Ge2SbV (R3m, #160) was studied in GGA-PBEsol, where its ΔEf equals 0.16 eV atom⁻¹.
Within GGA-PBEsol, HgK4P2 (R-3m, #166) is found to have a ΔEf of -0.37 eV atom⁻¹.
B3Ga2InP6 (P3m1, #156) was studied in PET-OMAD-S (machine-learned potential) (remark: doubtful: it includes the strain energy of another functional's geometry), where its ΔEf equals 0.17 eV atom⁻¹.
Within PBE+U, Ag2F7MnNi (Imma, #74) is found to have a ΔEf of -2.10 eV atom⁻¹.